DFT results

When orthorhombic BiGa2N3 (#44) is calculated with DFT-PBEsol, the lowest optical phonon at the zone centre (negative if imaginary) is 81.63 cm⁻¹.

When a freestanding sheet of Ca2CuO2Br2 (+2.4% in-plane biaxial strain) is calculated with PET-OMAD-S (machine-learned potential), the lowest optical phonon at the zone centre (negative if imaginary) is 51.37 cm⁻¹.

We ran PET-MAD-S 1.6 (machine-learned potential) on rhombohedral ordered In0.5Ga0.5P0.5As0.5 (#160) and found that its lowest optical phonon at the zone centre (negative if imaginary) is 60.20 cm⁻¹.

When cubic SrB6 (#221) is calculated with DFT-PBEsol, the lowest optical phonon at the zone centre (negative if imaginary) is 160.1 cm⁻¹.

When cubic NaBaZrTaO6 (#216) is calculated with DFT (LDA), the lowest optical phonon at the zone centre (negative if imaginary) is -70.90 cm⁻¹, the mean electronic relative permittivity is 4.963, the long-wavelength refractive index (mean over directions) is 2.228 and the birefringence (extraordinary less ordinary index) is 0.000.

We ran PET-MAD-S 1.6 (machine-learned potential) on trigonal PdPtSbPb (#156) and found that its lowest optical phonon at the zone centre (negative if imaginary) is 75.67 cm⁻¹.

When a freestanding sheet of ZrPtS2Se2 is calculated with PET-OMat-S (machine-learned potential), the lowest optical phonon at the zone centre (negative if imaginary) is 57.81 cm⁻¹.

We ran SevenNet-l3i5 (machine-learned potential) on cubic Ba2TiPbO6 (#225) and found that its lowest optical phonon at the zone centre (negative if imaginary) is 55.88 cm⁻¹.

When hexagonal TiB2 (P = 4 GPa) is calculated with CHGNet 0.3.0 (machine-learned potential), the lowest optical phonon at the zone centre (negative if imaginary) is 253.6 cm⁻¹.

We ran PET-MAD-S 1.6 (machine-learned potential) on tetragonal HfSiO (#129) and found that its lowest optical phonon at the zone centre (negative if imaginary) is 111.9 cm⁻¹.

We ran MACE-MPA-0 (machine-learned potential) on orthorhombic Mn2RuPtSb2 (#31) and found that its lowest optical phonon at the zone centre (negative if imaginary) is 31.37 cm⁻¹.

When wurtzite AlP (P63mc) (-2% uniaxial strain along [1-100]) is calculated with GFN1-xTB (tight binding), the lowest optical phonon at the zone centre (negative if imaginary) is 91.73 cm⁻¹.

When cubic ordered Ta0.75Nb0.25C (#221) is calculated with DFT-PBE, the lowest optical phonon at the zone centre (negative if imaginary) is 145.6 cm⁻¹.

We ran DFT (LDA) on alpha2-Ti3Al (shear strain of +3.6% between the [0001] and [1-100] directions) and found that its lowest optical phonon at the zone centre (negative if imaginary) is 134.5 cm⁻¹.

We ran DFT (LDA) on rhombohedral YAlO3 (#167) and found that its lowest optical phonon at the zone centre (negative if imaginary) is 26.22 cm⁻¹.

When Sc3LaB (Pm-3m) is calculated with MACE-MPA-0 (machine-learned potential), the lowest optical phonon at the zone centre (negative if imaginary) is -64.12 cm⁻¹.

We ran SevenNet-0 (machine-learned potential) on rhombohedral Hf2ZrNbO8 (#160) and found that its lowest optical phonon at the zone centre (negative if imaginary) is 77.09 cm⁻¹.

We ran EAM (force field) on Co9Cu5 (P3m1) and found that its lowest optical phonon at the zone centre (negative if imaginary) is 27.02 cm⁻¹.

When 4H-ZnSe is calculated with PET-OMAD-S (machine-learned potential), the lowest optical phonon at the zone centre (negative if imaginary) is 43.41 cm⁻¹.

We ran PET-OMAD-S+D3(BJ) (machine-learned potential) on trigonal BaMg2Bi2 (#164) ((0001) biaxial strain, ε = -1.5%) and found that its lowest optical phonon at the zone centre (negative if imaginary) is 56.02 cm⁻¹.

We ran PET-MAD-S 1.6 (machine-learned potential) on cubic K2SnCl6 (#225) and found that its lowest optical phonon at the zone centre (negative if imaginary) is -43.21 cm⁻¹.

When cubic Hg2O (#224) is calculated with MACE-MPA-0 (machine-learned potential), the lowest optical phonon at the zone centre (negative if imaginary) is -276.7 cm⁻¹.

We ran DFT-r2SCAN on pyrochlore La2Ti2O7 (+2% equibiaxial strain in (001), other strain components zero) and found that its lowest optical phonon at the zone centre (negative if imaginary) is -191.5 cm⁻¹.

We ran PET-OMat-S (machine-learned potential) on hexagonal Mo2VN3 (#174) and found that its lowest optical phonon at the zone centre (negative if imaginary) is 149.6 cm⁻¹.